DFT results

Compound & Symmetry & System & Method & Result \\
\hline
alpha-Ta2C & P-3m1 & -2.4% biaxial strain in the (0001) plane & r²SCAN & c-axis resistivity–mean free path product 20.31 10⁻¹⁶ Ω m²; strain energy 30.87 meV atom⁻¹; half-trace of the in-plane stress tensor (compression negative) -15.45 GPa \\
HfN$_{3}$SiZr & No. 107 & - & r²SCAN & c-axis resistivity–mean free path product 102.4 10⁻¹⁶ Ω m² \\
Al$_{3}$CuPt & No. 156 & constrained to the CoCuAl$_{3}$ lattice & r²SCAN & c-axis resistivity–mean free path product 18.82 10⁻¹⁶ Ω m² \\
MoNRu & No. 129 & - & GGA-PBEsol & c-axis resistivity–mean free path product 13.20 10⁻¹⁶ Ω m² \\
ε-hafnium(II) hydride & No. 139 & under biaxial strain of +1.6% in the (001) plane & LDA & c-axis resistivity–mean free path product 18.18 10⁻¹⁶ Ω m²; strain energy 2.573 meV atom⁻¹; half-trace of the in-plane stress tensor (compression negative) 3.295 GPa \\
LiMg & No. 123 & superlattice with 1/1 periodicity & PW91 & c-axis resistivity–mean free path product 9.675 10⁻¹⁶ Ω m² \\
Ga$_{3}$Pt$_{2}$ & No. 164 & - & GGA-PBEsol & c-axis resistivity–mean free path product 24.70 10⁻¹⁶ Ω m² \\
WSiAs & P4/nmm & on the lattice of NbSiAs & r²SCAN & c-axis resistivity–mean free path product 16.93 10⁻¹⁶ Ω m² \\
ordered W$_{0.5}$Mo$_{0.5}$Ge$_{2}$ & No. 123 & - & r²SCAN & c-axis resistivity–mean free path product 35.90 10⁻¹⁶ Ω m² \\
LaRuSi & No. 194 & - & GGA-PBEsol & c-axis resistivity–mean free path product 14.41 10⁻¹⁶ Ω m² \\
Al$_{2}$PtRh & No. 123 & - & GGA-PBEsol & c-axis resistivity–mean free path product 24.80 10⁻¹⁶ Ω m² \\
CNTi$_{2}$ & No. 123 & superlattice with 1/1 periodicity & GGA-PBEsol & c-axis resistivity–mean free path product 8.995 10⁻¹⁶ Ω m² \\